First-principles data

crystal; space group; system; functional; result
NaHgN₃O₆; R3, No. 146; -; SCAN0; theoretical band gap 3.4 eV
Ba₂MnB₂O₆; C2/m, No. 12; ferromagnetic (110) sheets with alternating magnetization; DD-RSH-CAM; net magnetic moment 0.0 μB/atom
FeCo₃Pt₃; Cm, No. 8; -; DFT-PBEsol; formation energy -0.1 eV/atom
Ce₂HfN₂S₂; I4/mmm, No. 139; -; PBEsol+SOC; "largest spin moment on one atom 0.833 μB; largest orbital moment on one atom, in size 0.704 μB"